Calculated properties

Ni₃CoO₄ [R3̄m] was studied in r2SCAN+U, where its V/N equals 9.3 A^3/atom.
RbSnCl₃ [Pnma] was studied in DFT-PBEsol, where its V/N equals 31.5 A^3/atom.